Calculated properties

iron germanide (Fe11Ge5) [P4/mmm, #123] by r2SCAN -> shortest Fe–Ge distance 2.60 Å, dNN(Ge–Ge) 2.61 Å
Ca6N3IBr2 [P-3m1, #164] by r2SCAN -> elastic constant C11 126 GPa, elastic constant C12 37.1 GPa, elastic constant C13 25.6 GPa, elastic constant C33 106 GPa, elastic constant C44 32.1 GPa, elastic constant C14 -3.6 GPa
La2IrSi [P21/m] by r2SCAN -> electron occupation of the 5d subshell per lanthanum atom 2.2, occupied La 5d band centre relative to EF -2.11 eV, electron occupation of the 4f subshell per lanthanum atom 0.2, occupied La 4f band centre relative to EF -1.75 eV, electron occupation of the 5d subshell per iridium atom 8.0, occupied Ir 5d band centre relative to EF -2.75 eV
calcium nickel oxide (Ca2Ni3O8) [C2/m, #12] by r2SCAN+U -> elastic constant C11 221 GPa, elastic constant C12 84.7 GPa, elastic constant C13 108 GPa, elastic constant C22 245 GPa, elastic constant C23 113 GPa, elastic constant C33 254 GPa
silver selenide (AgSe) [P-1, #2] by HSE06 -> computed band gap Eg 0.63 eV
EuNi2Cu3 [P6/mmm], 151Eu Mössbauer spectrum by r2SCAN -> isomeric shift of Eu referred to EuF3 -3.4 mm/s, Eu quadrupole coupling constant 7.08 mm/s, main component Vzz of the EFG tensor at Eu 5.63 ×10²¹ V/m², η of the EFG at Eu 0.00
C6H9IS3 [P-1, #2] by r2SCAN+rVV10 -> bulk modulus divided by modulus of rigidity 2.67, longitudinal speed of sound 2.85 km s⁻¹, transverse sound velocity 1.43 km s⁻¹, average sound speed v_avg 1.60 km s⁻¹, Debye characteristic temperature 200 K, theoretical minimum κL 0.56 W m⁻¹ K⁻¹
Nb-Rh-Ir compound NbRh2Ir [P4/mmm, #123] by r2SCAN -> absorptive part ε2 of the interband dielectric function averaged from 800 to 2500 nm 34
strontium platinum copper phosphide (Sr2Pt4CuP3) [P-4m2, #115] by r2SCAN -> absorption cross section per unit volume of a small sphere in water from 400 to 700 nm 20 μm²/μm³, absorption cross section per unit volume of a small sphere in water from 700 to 1350 nm 8.6 μm²/μm³
rubidium zinc nickel fluoride (Rb3Zn2NiF9) [P-3m1, #164] by r2SCAN+U -> energy above the hull (EAH) 2 meV per atom, theoretical density 4.97 g cm⁻³
barium lanthanum aluminum oxide (Ba3LaAl2O8) [P2/c, #13] by r2SCAN -> electron occupation of the 3p subshell per aluminum atom 0.7, occupied Al 3p band center relative to the valence band maximum -2.24 eV, electron occupation of the 2p subshell per oxygen atom 5.1, occupied O 2p band center relative to the valence band maximum -1.30 eV
BaPdSb [P-6m2] by r2SCAN+rVV10 (remark: metallic, and in good metals electrons carry most of the heat) -> bulk modulus divided by modulus of rigidity 2.67, longitudinal speed of sound 3.58 km s⁻¹, transverse sound velocity 1.79 km s⁻¹, average sound speed v_avg 2.01 km s⁻¹, Debye characteristic temperature 193 K, theoretical minimum κL 0.42 W m⁻¹ K⁻¹
RbSbF5 [P1, #1] by r2SCAN -> shortest Sb–F distance 1.89 Å, shortest Rb–F distance 2.75 Å
EuI3O9 [P21/c, #14] by r2SCAN -> electron effective mass along [010] 25 m₀
PON [Cc, #9] by r2SCAN -> mh* normal to the bc plane 0.68 m₀, b-axis hole effective mass 2.7 m₀, mh* (∥ c) 4.5 m₀
W-Co-Ni compound W2Co3Ni3 [R32, #155] by r2SCAN -> computed band gap with SOC 0.00 eV
Cs2PbBr2F2 [I4/mmm] by r2SCAN+rVV10 -> electron effective mass 0.75 m₀
MgIrAuZn [Pmmm] by r2SCAN -> partial DOS of Ir 5d states at EF per eV and Ir atom 0.45, partial DOS of Au 5d states at EF per eV and Au atom 0.042, partial DOS of Zn 3d states at EF per eV and Zn atom 0.006
Zr2(PO4)2(SO4) [Cc, #9] by r2SCAN -> computed minimum direct band gap 5.02 eV
Cr-Pt-Ag compound CrPt6Ag [P4/mmm, #123] by r2SCAN -> mean Cr Bader volume 9.2 Å³, mean Pt Bader volume 16.5 Å³, mean Ag Bader volume 13.5 Å³
titanium manganese silicide (Ti4Mn2Si5) [Ibam, #72] by r2SCAN -> partial DOS of Ti 3d states at EF per eV and Ti atom 0.61, partial DOS of Mn 3d states at EF per eV and Mn atom 0.45, partial DOS of Si 3p states at EF per eV and Si atom 0.076
La3BC2Br2 [Pnma, #62] by r2SCAN -> Im ε_inter at ħω = 3 eV 3.9, Im ε_inter at ħω = 5 eV 5.2
Ta-Pd-Ga compound Ta2Pd8Ga [Immm, #71] by r2SCAN -> mean Ta Bader volume 13.1 Å³, mean Pd Bader volume 16.7 Å³, mean Ga Bader volume 11.2 Å³
SrAu2Bi2 [I4/mmm] by r2SCAN+rVV10 -> density of states at the Fermi level with spin-orbit coupling 0.33 per eV per atom